Simulation summary

[r2SCAN+rVV10] (-201) surface of β (C2/m) Ga2O3, Δμ_H2O = -1.5 eV relative to a free H2O molecule at 0 K, lowest-energy termination found (remark: not checked against measurements): adsorbed water coverage = 4.5 H2O per nm²